Calculated properties

V₂IrCu [P4/mmm] | DFT-LDA | DOS near EF (about ±0.2 eV): 1.238 states/eV per atom | ⟨vF⟩: 3.286 10⁵ m/s
Au₃Cu₅ [Cmmm] | r²SCAN-L | DOS near EF (about ±0.2 eV): 0.304 states/eV per atom
Mn₂CoGa [F4̄3m], biaxially strained by +2.4% in the (111) plane | PBEsol+SOC | DOS near EF (about ±0.2 eV): 0.969 states/eV per atom | maximum spin magnetic moment on a single atom: 3.267 Bohr magnetons | magnitude of the largest atomic orbital magnetic moment: 0.064 Bohr magnetons
TiPtZn [Cmcm], in the unit cell of HfPtZn | HSE06 hybrid DFT | DOS near EF (about ±0.2 eV): 0.362 states/eV per atom
V₈Pt [I4/mmm] | HSEsol | DOS near EF (about ±0.2 eV): 0.693 states/eV per atom
La3CoSn [Pm-3m], +1.6% biaxial strain in the (111) plane | HISS+SOC | DOS near EF (about ±0.2 eV): 0.581 states/eV per atom | elastic strain energy: 5.092 meV/atom | ⟨σ∥⟩ (tension positive): 1.709 GPa
TiCu₂Al [Fm3̄m] | SCAN | DOS near EF (about ±0.2 eV): 0.396 states/eV per atom | ⟨vF⟩: 5.388 10⁵ m/s
rock-salt ScSe [Fm-3m], +2% biaxial strain in the (001) plane | GW (G0W0 from PBEsol) | DOS near EF (about ±0.2 eV): 0.600 states/eV per atom | ⟨vF⟩: 6.794 10⁵ m/s